Computed values

crystal & symmetry & system & method & remark & result \\
\hline
ScVTe2O8 & P2_1/c & Te_V, Δμ at the growth limit of lowest defect ΔH_f & r²SCAN+rVV10 with HSE06 band edges & - & ΔH_f (E_F = E_VBM + E_g/2) 1.38 eV \\
RbHg2UCl6 (rubidium mercury uranium chloride) & P-3m1 & - & r²SCAN+rVV10 & - & main component V_zz of the EFG tensor at Hg -2.17 ×10²¹ V/m²; η_Q(Hg) 0.00 \\
Mg2IrCu3 intermetallic & R-3m & - & r²SCAN & - & absolute value of eQV_zz/h at the iridium nucleus 675 MHz; highest nuclear quadrupole resonance frequency of iridium 338 MHz \\
Hg3SiS2F6 & P-3m1 & holes & HSE06+SOC & - & 300 K Seebeck coefficient when doped to 1e+18 carriers per cubic centimeter 690 μV K⁻¹; 300 K Seebeck coefficient when doped to 1e+19 carriers per cubic centimeter 492 μV K⁻¹; 300 K Seebeck coefficient when doped to 1e+20 carriers per cubic centimeter 294 μV K⁻¹; 300 K Seebeck coefficient when doped to 1e+21 carriers per cubic centimeter 109 μV K⁻¹ \\
Tl2PtCl6(100) on top of PbSe(100) & - & - & r²SCAN+rVV10 with HSE06 band edges & this method missed its lab check & CBO (Tl2PtCl6 relative to PbSe) 0.12 eV \\
glassy Sb21Se60Te19 & - & - & r²SCAN & - & static relative permittivity 19.659 \\
Ca6Zn2O (calcium zinc oxide) & P2_1/c & - & r²SCAN & - & main component V_zz of the EFG tensor at Zn -2.86 ×10²¹ V/m²; η_Q(Zn) 0.91; absolute value of eQV_zz/h at the zinc nucleus 8.44 MHz; highest nuclear quadrupole resonance frequency of zinc 2.26 MHz; main component V_zz of the EFG tensor at O 0.63 ×10²¹ V/m²; η_Q(O) 0.82 \\
MgNiPt2 intermetallic & Cmmm & - & r²SCAN+SOC & - & magnetic anisotropy energy density 1.69 MJ/m³; magnetocrystalline energy 0.59 meV per magnetic atom; μ₀H_a 18 T; magnetic hardness parameter √(K/(μ₀M_s²)) 6.26; BH_max limit 11 kJ/m³ \\
Cu2HgSiTe3S & Cm & N_S & DD-RSH-CAM & - & acceptor level (0/1-) above E_v 0.20 eV; acceptor level (0/1-) below E_c 0.77 eV \\
thorium diselenide (ThSe2) & Pnma & - & GW (G0W0@r²SCAN) & - & calculated electronic band gap 1.4 eV \\
Mn4CoIrSi2 (manganese cobalt iridium silicide) & P-4m2 & - & r²SCAN & - & A_U 4.0 \\
CaIrPtGe2 (calcium iridium platinum germanide) & I-4m2 & - & r²SCAN & - & main component V_zz of the EFG tensor at Ir -8.80 ×10²¹ V/m²; η_Q(Ir) 0.00 \\
ZrOS & P213 & - & r²SCAN & - & electron polaron effective mass 1.7 mₑ \\
I41/amd YSi2(103) on P3121 GeO2(10-10) & - & - & r²SCAN+rVV10 & this method failed a lab check: work of separation & work per unit area to separate the interface into two free surfaces 1.71 J/m² \\
glassy 37Bi2O3-37TiO2-26ZnO (mol%) & - & - & r²SCAN & a learned potential made the glass & static relative permittivity 28.245 \\
LaCoGaN & P4/nmm & - & r²SCAN+SOC & - & orbital magnetic moment of cobalt with spins along the a axis 0.045 μ_B \\
SrGeS2 & Pmc21 & - & r²SCAN & - & r.m.s. amplitude of vibration of sulfur parallel to the a axis at 298 K 0.103 Å; rms displacement of S along the b axis at 298 K 0.108 Å; root-mean-square displacement of sulfur along the c axis at 298 K 0.099 Å \\
Ca2AgAu6 intermetallic & P-3m1 & Mössbauer hyperfine parameters of 197Au & r²SCAN & - & QS(Au) -1.83 mm/s; main component V_zz of the EFG tensor at Au -16.4 ×10²¹ V/m²; η_Q(Au) 0.56 \\
Li2NpBr6 (lithium neptunium bromide) & P-31m & - & r²SCAN+rVV10 & - & total magnetic moment per atom 0.0 μB/atom \\
TiGe2O6 & C2/c & V on Ti's site & r²SCAN with HSE06 band edges & further charges may be stable & classical barrier for nonradiative hole capture in charge state 0 0.62 eV \\
chalcopyrite zinc silicon arsenide & - & neutral V_Si, Si-rich & r²SCAN & ends as As on Si's site beside a vacancy of As & change in net magnetic moment 0.0 μ_B \\
Ni8Pt2Ge & C2/m & - & r²SCAN+SOC & - & orbital magnetic moment of platinum with spins along [101] 0.073 μ_B; Pt orbital moment for magnetization along [−0.08 0 1] 0.084 μ_B \\
zinc selenide (ZnSe) & - & Ti_i & DD-RSH-CAM & further charges may be stable; this method failed its lab check on such levels & triple donor level (3+/2+) above E_v 0.24 eV; double donor level (2+/1+) below E_c 0.91 eV \\
Ca2HgSb (calcium mercury antimonide) & Amm2 & - & r²SCAN+rVV10 & - & main component V_zz of the EFG tensor at Hg 12.7 ×10²¹ V/m²; η_Q(Hg) 0.88; absolute value of eQV_zz/h at the mercury nucleus 119 MHz; highest nuclear quadrupole resonance frequency of mercury 66.7 MHz \\
NaLiPb2Br6 & R3 & - & r²SCAN+rVV10 & - & single-axis rms displacement u_rms (Na, 0 K) 0.074 Å; single-axis rms displacement u_rms (Li, 0 K) 0.114 Å; single-axis rms displacement u_rms (Pb, 0 K) 0.044 Å; single-axis rms displacement u_rms (Br, 0 K) 0.056 Å \\
beta-sodium gallate & - & O_i & r²SCAN with HSE06 band edges & - & number of unpaired spins in charge state +2 2 \\
Ca2ZrO4 (calcium zirconium oxide) & Pbam & Co_Zr & r²SCAN with HSE06 band edges & further charges may be stable & triple acceptor level (2-/3-) below E_c 0.09 eV \\
Nb5VSn2 intermetallic & P-4m2 & - & r²SCAN+SOC & - & magnetic anisotropy energy density -0.32 MJ/m³; magnetocrystalline energy -0.29 meV per magnetic atom \\
Rb2KF6 (rubidium potassium fluoride) & Amm2 & - & r²SCAN & - & energy above the convex hull 44 meV atom⁻¹; cohesive energy (E_coh) 2.84 eV/atom; crystal density 3.02 g/cc \\
FeIrAs4 (iron iridium arsenide) & P2/m & Mössbauer hyperfine parameters of 193Ir & r²SCAN & - & QS(Ir) 5.28 mm/s; main component V_zz of the EFG tensor at Ir 32.4 ×10²¹ V/m²; η_Q(Ir) 0.58 \\
Mo2O4(P2O7) & Pnma & W_Mo, 4c site at fractional coordinates (-0.0, 0.25, 0.22), growth optimized for forming this defect & r²SCAN with HSE06 band edges & - & ΔH_f (E_F = E_VBM + E_g/2) 0.33 eV \\
ScCoIn2 intermetallic & Cmcm & - & r²SCAN & - & Weiss constant θ 200 K \\